Computed values

Task: estimate the PBE0-D3(BJ) result for gaseous Zr(OMe)3(OtBu).
Answer: closest Zr-O separation between the central atom and its ligands 1.923 Å, upper end of the range of central Zr to ligand O distances 1.926 Å, intrinsic atomic orbital charge on the central Zr 1.60 e and Q_Bader of the central Zr 2.65 e

Q: What does ωB97X-D3(BJ) give for gaseous ZrO(OH)⁻ (singlet, anion of: hydroxooxozirconium)?
A: The minimum center–ligand bond length r(Zr–O) is 1.760 Å, the longest Zr–O distance from the central atom to a ligand is 1.992 Å and the oxygen–zirconium–oxygen angle is 109 °.

Q: What does ωB97X-D3(BJ) give for gaseous Zr(OiPr)4⁺ (doublet, cation of: tetraisopropoxozirconium)?
A: The minimum center–ligand bond length r(Zr–O) is 1.885 Å, the longest Zr–O distance from the central atom to a ligand is 2.219 Å, the smallest O–Zr–O bond angle is 103 ° and the largest O–Zr–O bond angle is 113 °.

Task: estimate the PBE0-D3(BJ) result for gaseous Zr(OMe)4(NHMe2).
Answer: closest Zr-O separation between the central atom and its ligands 1.931 Å, upper end of the range of central Zr to ligand O distances 1.971 Å, interatomic distance between the central zirconium atom and the nitrogen atom of the ligand 2.467 Å, intrinsic atomic orbital charge on the central Zr 1.61 e and Q_Bader of the central Zr 2.65 e